HSE06 ΔSCF on r2SCAN geometries gives the yttrium–zinc complex (Y_Al–Zn_Al) in alpha-Al2O3 (charge -1, atom: Y with 6 O at 2.04 to 2.33 Å, part of the defect) (remark: such values missed their lab check, which had only other elements) an Y 3d BE shift referenced to the yttrium-on-aluminum defect with charge 0 of -0.53 eV.